Simulation summary

ZrSiO4 (zirconium silicate) (I41/amd), P_Si-P_Si complex, charge 0, Cs symmetry, local vibrational mode: the only one / r2SCAN meta-GGA (remark: its lab check passed, but had no case like this; the structure may be metastable in r2SCAN; may lie within the host's longitudinal optical band) / ν_harm: 1124 cm^-1
fivefold site of GaF3(01-12), reaction Ga* + 3 F* + 2 C2H6(g) → Ga vacancy + GaF(C2H5)2(g) + 2 HF(g) at a top Ga atom (originally bonded to 5 F), cell area 2.01 nm² / HSE06-D3(BJ)//r²SCAN+rVV10 (remark: r2SCAN+rVV10 missed its lab check on which materials etch) / overall reaction energy per atom removed: 5.78 eV
a-In-Ga-O (cation ratio In:Ga = 1:5), O atom (bonded to 1 In and 2 Ga; 2.82 Å from the defect) at interstitial H (charge -1; as H on metal; nearest metals Ga at 1.5 Å, Ga at 2.6 Å, Ga at 2.7 Å, In at 2.8 Å and Ga at 3.1 Å) / LAK on r²SCAN geometries (remark: such values missed their lab check; a learned potential made the glass; usually not the lowest form at this charge; includes a lasting rearrangement of the glass; the sign means little, as η is near 1) / C_Q(¹⁷O): 4.45 MHz
a-Ga-Zn-O (cation ratio Ga:Zn = 1:1), Ga atom (bonded to 4 O; 2.20 Å from the defect) at an O vacancy (charge +2; the missing O was bonded to 2 Ga and 1 Zn; nearest metals Ga at 2.0 Å, Ga at 2.1 Å, Zn at 2.1 Å, Ga at 2.2 Å and Ga at 3.2 Å) / r2SCAN meta-GGA (remark: such values missed their lab check; a learned potential made the glass; includes a lasting rearrangement of the glass) / ⁷¹Ga C_Q: -21.0 MHz / EFG tensor asymmetry: 0.63